Computed values

ωB97M-V//ωB97X-D3(BJ) gives the gas-phase dissociation SnCl4(PMe3)⁺ (in loosely held pieces) → SnCl4 + PMe3⁺ (remark: not checked against measurements) a dissociation energy at 0 K of 0.38 eV.
ωB97M-V//ωB97X-D3(BJ) gives the gas-phase dissociation Al(iBu)Cl2⁻ → AlCl2⁻ + iBu (remark: not checked against measurements) a dissociation energy at 0 K of 1.82 eV.
ωB97M-V//ωB97X-D3(BJ) gives anion fragmentation (Si(GeH₃)F₃⁻ → SiF₃ + GeH₃⁻, gas phase) (remark: not checked against measurements) a dissociation energy at 0 K of 1.87 eV.
ωB97M-V//ωB97X-D3(BJ) predicts that PClBr₂⁻(g) → PClBr(g) + Br⁻(g) (remark: not checked against measurements) has a dissociation energy at 0 K of 0.90 eV.
ωB97M-V//ωB97X-D3(BJ) predicts that the gas-phase dissociation Al(SH)2⁻ → Al(SH) + SH⁻ (remark: not checked against measurements) has a dissociation energy at 0 K of 1.93 eV.
ωB97M-V//ωB97X-D3(BJ) gives removal of one neutral chlorine atom from ClCN⁺ in vacuum to leave CN⁺ (parent molecule: cyanogen chloride) (remark: not checked against measurements) a dissociation energy at 0 K of 6.37 eV.
ωB97M-V//ωB97X-D3(BJ) predicts that the gas-phase dissociation Sn(tBu)(NMe2)2⁺ → Sn(NMe2)2⁺ + tBu (remark: not checked against measurements) has a dissociation energy at 0 K of 1.75 eV.
ωB97M-V//ωB97X-D3(BJ) predicts that the gas-phase dissociation Sn(OH)(dmap)⁺ → Sn(dmap)⁺ + OH (dmap: 1-dimethylamino-2-propoxo) (remark: not checked against measurements) has a dissociation energy at 0 K of 1.68 eV.
ωB97M-V//ωB97X-D3(BJ) gives the gas-phase dissociation Hf(MeCp)Me(OMe)⁺ → Hf(MeCp)Me⁺ + OCH3 (remark: not checked against measurements) a dissociation energy at 0 K of 5.44 eV.
ωB97M-V//ωB97X-D3(BJ) predicts that the fragmentation pathway [WO₂F]⁺ → WOF + [O]⁺ (gas phase) (remark: not checked against measurements) has a dissociation energy at 0 K of 10.95 eV.
ωB97M-V//ωB97X-D3(BJ) predicts that the gas-phase dissociation InF3(thf)⁺ (rearranged) → InF2(thf) + F⁺ (thf: tetrahydrofuran) (remark: not checked against measurements) has a dissociation energy at 0 K of 12.52 eV.
ωB97M-V//ωB97X-D3(BJ) gives anion fragmentation (Ga(CF₃)₂⁻ → Ga(CF₃) + CF₃⁻, gas phase) (remark: not checked against measurements) a dissociation energy at 0 K of 2.15 eV.